## Sr5N2S2 (C2/m, monoclinic)
r2SCAN with spin–orbit coupling results
valence spin splitting: 0.00 meV
valence spin splitting coefficient α: 0.00 eV Å
conduction spin splitting: 0.00 meV
conduction spin splitting coefficient α: 0.00 eV Å